First-principles data

According to DFT-r2SCAN, the (10-10) surface plane of Ti2IrGa3 [#194] has a surface energy of 1.38 J m-2.